Calculated properties

We ran r2SCAN on r2SCAN+rVV10 geometries on a surface Mo atom (bonded to O and 10 Mo, and to Cl of the adsorbate; 1.1 Å below the adsorbate-free surface's top heavy atom; one of 4 alike) beside the adsorbed product of the step TiCl4 → TiCl3* + Cl* on (110) surface of molybdenum with a 2×1 superstructure of oxygen in threefold hollows at half-monolayer coverage (coverage 0.89 per nm²) (remark: the product may have lower forms) and found that its Bader charge of Mo (ground state) is 0.35 e, its Bader charge of Mo (with the core hole, counting its charge) is -0.09 e and its range of the initial-state Mo 3d5/2 shifts over the like atoms (highest less lowest) is 0.35 eV.